tetragonal LaCoBN (P4/nmm) / PET-OMAD-S (machine-learned potential) / average volume per atom: 13 A^3/atom
rhombohedral Al5P3BiSb (R3m) / r2SCAN meta-GGA / min. optical phonon freq. at Γ (imag. as negative): 36.03 cm^-1